{"compound": "ordered Cd0.2Zn0.8S0.8Se0.2", "space_group": "R3m", "method": "r2SCAN meta-GGA", "remark": "without LO-TO splitting", "highest zone-center phonon frequency [cm-1]": 336}
{"compound": "ordered CuIn0.5Ga0.5SeTe", "space_group": "C2", "system": "(001) plane strained biaxially by +3%, remaining dimensions unchanged", "method": "r2SCAN meta-GGA", "remark": "without LO-TO splitting", "highest zone-center phonon frequency [cm-1]": 195}
{"compound": "NaSrHgBi", "space_group": "F-43m", "method": "vdW-DF2", "remark": "without LO-TO splitting", "highest zone-center phonon frequency [cm-1]": 107}
{"compound": "Hf3S2Se3Te", "space_group": "P3m1", "system": "-0.8% biaxial strain in the (0001) plane", "method": "r2SCAN+D3(BJ)", "remark": "without LO-TO splitting", "highest zone-center phonon frequency [cm-1]": 309}
{"compound": "Li2TlBiI4Br2", "space_group": "P1", "method": "r2SCAN meta-GGA", "remark": "without LO-TO splitting", "highest zone-center phonon frequency [cm-1]": 221}
{"compound": "MgAcGeBr", "space_group": "R-3m", "system": "1 GPa", "method": "r2SCAN+D3(BJ)", "remark": "without LO-TO splitting", "highest zone-center phonon frequency [cm-1]": 286}
{"compound": "ReCrB2", "space_group": "Amm2", "method": "r2SCAN meta-GGA", "remark": "without LO-TO splitting", "highest zone-center phonon frequency [cm-1]": 769}
{"compound": "ScNbP2", "space_group": "R3m", "method": "GGA-PBEsol", "remark": "without LO-TO splitting", "highest zone-center phonon frequency [cm-1]": 407}